Computed values

Calculations on hexagonal TaRuCo in No. 194 (P = 3 GPa) with DFT-r2SCAN yield a ΔV/V_0 of -1.048 %.
Calculations on tetragonal Ta2NbSi2 in No. 127 with PET-OMAD-S (machine-learned potential) yield an E_form of -0.67 eV atom⁻¹.
With DFT-HSE06, we obtain for orthorhombic CdZn2S2Se in No. 21 (biaxially strained by +0.5% in the (001) plane) a lowest zone-centre optic mode frequency (negative when imaginary) of 34.32 cm^-1.
Calculations on orthorhombic Ru2CuAl3 in No. 65 (P = 7.5 GPa) with DFT-r2SCAN (remark: without LO-TO splitting) yield a highest phonon wavenumber at q = 0 (without LO–TO splitting) of 417 cm^-1.
Calculations on MgZrRhZn in F-43m with DFT (LDA) yield a bulk modulus K of 135 GPa.
Calculations on trigonal SrTiP2O8 in No. 147 with DFT-HSE06 yield a calculated bandgap energy of 4.40 eV. Experiment gives SrTiP2O8 (phase not stated) an optical gap of 3.6 eV (UV absorption edge, UV-Vis absorption).
With PET-OMat-S (machine-learned potential), we obtain for hexagonal Au2Ga in No. 194 a lowest zone-centre optic mode frequency (negative when imaginary) of 48.26 cm^-1.
With DFT-r2SCAN, we obtain for tetragonal Mg2La2Pd in No. 139 (biaxially strained by +1.5% in the (001) plane) a lowest zone-centre optic mode frequency (negative when imaginary) of 48.73 cm^-1.
With DFT-r2SCAN, we obtain for rhombohedral In2Al5P3As4 in No. 160 (-4.5% [0001] uniaxial strain) a cell parameter a of 4.082 Å, a c lattice constant of 66.20 Å, a crystallographic density D_x of 3.949 g/cm^3, a mean NN distance of 2.405 Å, a d_min(Al–first shell) of 2.312 Å and a distance from Al to its farthest first-shell neighbor of 2.464 Å.
With DFT-PBEsol, we obtain for orthorhombic PbCd2S3 in No. 44 (+1.5% [001] uniaxial strain) a lowest zone-centre optic mode frequency (negative when imaginary) of 25.71 cm^-1, an average ε_∞ of 6.578 and a long-wavelength index of refraction (isotropic average) of 2.565.
With DD-r2SCANH, we obtain for tetragonal rubidium niobate (RbNbO3) in No. 99 a calculated bandgap energy of 4.22 eV.
Calculations on tetragonal ordered Ga0.2Al0.8Sb in No. 119 with DFT-PBEsol yield a volume per atom of 29.1 Å^3/atom.
With r2SCAN0+SOC, we obtain for trigonal RbPtO6Cl in No. 149 (-0.5% [0001] uniaxial strain) a calculated direct band gap of 4.378 eV.
With DFT-r2SCAN, we obtain for TiCu in Cmmm a calculated bandgap energy of 0.00 eV.
Calculations on trigonal NaLi2ScP2 in No. 164 with PBEsol+SOC yield a volume per atom of 16.4 Å^3/atom.
With r2SCAN+rVV10, we obtain for cubic BaWF6 in No. 225 (-1% [001] uniaxial strain) (remark: doubtful: the average over energy may be far from the value at the Fermi level itself, and can even change the other way) an electronic DOS in a window of about ±0.2 eV centered on the Fermi energy of 1.953 states/eV per atom.
With EAM (force field), we obtain for tetragonal FeNi3Al4 in No. 123 (biaxially strained by -1.2% in the (100) plane) an E(ε) − E(0) of 0.307 meV per atom and an average in-plane stress (tensile positive) of -0.037 GPa.
Calculations on monoclinic Al2Te2ClBr in No. 8 with r2SCAN+D3(BJ) yield an E_form of -1.02 eV atom⁻¹.
With SevenNet-0 (machine-learned potential), we obtain for tetragonal Mn7Ir in No. 139 a volume per atom of 11.0 Å^3/atom.
With HSE06+BSE, we obtain for cubic aluminum orthoniobate (AlNbO4) in No. 216 a binding energy E_bind of the lowest momentum-direct exciton of 2.887 eV, a first bright exciton energy E_X of 4.159 eV and a refractive index at λ = 589 nm from the Bethe–Salpeter equation of 1.655.
Calculations on orthorhombic indium(II) sulfide (InS) in No. 42 with r2SCAN+D3(BJ) yield a lowest zone-centre optic mode frequency (negative when imaginary) of 42.61 cm^-1.
With DFT-PBEsol, we obtain for tetragonal ordered Mg0.5Zn0.5Se in No. 115 a calculated bandgap energy of 1.75 eV.
Calculations on trigonal Pd2In2Sn in No. 164 with DFT-r2SCAN yield a calculated bandgap energy of 0.00 eV.
With DFT-r2SCAN, we obtain for trigonal Sr3SSe2 in No. 164 a volume per atom of 29.7 Å^3/atom.
With DFT-r2SCAN, we obtain for orthorhombic zinc germanium diphosphide (ZnGeP2) in No. 33 a lowest zone-centre optic mode frequency (negative when imaginary) of 78.59 cm^-1, an average ε_∞ of 10.19 and a long-wavelength index of refraction (isotropic average) of 3.192. Measurements on ZnGeP2 (chalcopyrite, I-42d) find an electronic permittivity of 10.07 and a refractive index of 3.1 (mid-infrared).
With DFT-r2SCAN, we obtain for rhombohedral KHI2 in No. 166 a volume per atom of 46.0 Å^3/atom.
Calculations on HgMg3STe3 in P3m1 with DFT-r2SCAN (remark: without LO-TO splitting) yield a highest phonon wavenumber at q = 0 (without LO–TO splitting) of 361 cm^-1.
Calculations on half-Heusler ZrPdGe with RPA@r2SCAN yield an E_form of -0.82 eV atom⁻¹.
With SevenNet-0 (machine-learned potential), we obtain for La2GaNiB2N2 in P-4m2 an E_form of -0.99 eV atom⁻¹.
With DD-r2SCANH, we obtain for trigonal Na2ThAs2 in No. 164 a calculated bandgap energy of 2.12 eV.
With DFT-PBEsol, we obtain for trigonal Ba3Sc2ZrO9 in No. 164 a volume per atom of 14.4 Å^3/atom.
Calculations on monoclinic RbCdSbBr2Cl4 in No. 5 with DFT-r2SCAN yield a frequency of the highest optical mode at Γ in the computed cell of 233.0 cm^-1 and an alloy formation enthalpy from the P312 parent compounds RbCdSbCl6 and RbCdSbBr6 of -1.554 meV per atom.